Calculated properties

Compound; Symmetry; Case; Functional; Remark; Result
SnNi2Cd2SbO8; P2/m; -; DFT (r2SCAN); -; magnetic moment 0.0 μB per atom
CaGeTe2; R-3m; -; Boltzmann transport at a constant relaxation time (r²SCAN's bands fitted to HSE06's, with spin-orbit coupling); -; "peak power factor with electrons at 600 K for 10 fs 61.0 μW/(cm K²); peak power factor with electrons at 600 K for 10 fs along the best axis 68.7 μW/(cm K²); peak power factor with holes at 600 K for 10 fs 34.0 μW/(cm K²); peak power factor with holes at 600 K for 10 fs along the best axis 42.4 μW/(cm K²); conductivity mass with 10²¹ electrons per cm³ at 600 K 0.52 mₑ; Seebeck coefficient with 10²¹ electrons per cm³ at 600 K from the bands alone -106 μV/K"
CaNi3CoO8; R-3m; -; r²SCAN+U; -; volume 11 Å³ per atom
ScTl2NaF6; Fm-3m; -; DFT (r2SCAN); -; magnetic moment 0.0 μB per atom
ThCeO4; R-3m; temperature: 300, mass of: Th, mass: 140.1; Boltzmann equation in r²SCAN, with Th's mass set to 140.1; -; "share of the lattice thermal conductivity that is tunnelling between modes at 300 K by the Boltzmann equation in r2SCAN, with one element's mass changed 5.35 %; share of the heat-carrying phonons' scattering that is by four-phonon collisions at 300 K by the Boltzmann equation in r2SCAN, with one element's mass changed 4.3 %; free path beyond which half of the heat is carried at 300 K by the Boltzmann equation in r2SCAN, with one element's mass changed 19.6 nm; lattice thermal conductivity along a at 300 K by the Boltzmann equation in r2SCAN, with one element's mass changed 9.84 W/(m K); lattice thermal conductivity along b at 300 K by the Boltzmann equation in r2SCAN, with one element's mass changed 9.84 W/(m K); lattice thermal conductivity along c at 300 K by the Boltzmann equation in r2SCAN, with one element's mass changed 10.35 W/(m K)"
PaB12; P63/mmc; -; Meep, on r²SCAN; -; "wire-grid extinction ratio at 365 nm 23.4 dB; wire-grid transmittance at 365 nm 66 %"
Ru2TiO6; P21212; -; DFT (r2SCAN); -; formation energy -1.9 eV per atom
Ca5Sb2Te2; Cmce; -; strained cells' levels (r²SCAN, without spin-orbit coupling); -; holes' deformation potential 2.6 eV
c-Zr3N4; I-43d; -; DFT (r2SCAN); -; formation energy -1.7 eV per atom
Ti5V2MnFe16Si8; I4/mmm; double counting: fixed, bands: r2scan, kelvin: 600; r²SCAN+DMFT at 600 K with a fixed double counting; with mostly assumed scattering; "paramagnet's power factor at 600 K by DMFT 4.1 μW/(cm K²); paramagnet's electronic thermal conductivity at 600 K by DMFT 2.7 W/(m K)"
PtNiO3; R3c; temperature: 300; DFT (r2SCAN); without scattering by spins; "lattice thermal conductivity in its best direction at 300 K by the Boltzmann equation in r2SCAN 44.70 W/(m K); mean lattice thermal conductivity with one isotope of each element at 300 K by the Boltzmann equation in r2SCAN 41.57 W/(m K); lattice thermal conductivity along a at 300 K by the Boltzmann equation in r2SCAN 39.18 W/(m K); lattice thermal conductivity along b at 300 K by the Boltzmann equation in r2SCAN 39.18 W/(m K); lattice thermal conductivity along c at 300 K by the Boltzmann equation in r2SCAN 44.70 W/(m K)"
RbAlGeSiO6; I41/a; -; DFT (r2SCAN); -; volume 16 Å³ per atom
wurtzite BeS; -; -; DFT (r2SCAN); -; volume 15 Å³ per atom
Ir3Os2; R-3m; -; DFT (r2SCAN); -; "reflectance at 58.4 nm by TDDFT 36.0 %; reflectance at 30.4 nm by TDDFT 2.37 %; depth of absorption at 58.4 nm by TDDFT 3.4 nm; depth of absorption at 30.4 nm by TDDFT 15.8 nm"
Li2KP9; P1; -; hybrid DFT (HSE06); -; calculated band gap 2.4 eV
ZrMgTe2I2; P-3m1; -; r²SCAN+D4; -; formation energy -1.1 eV per atom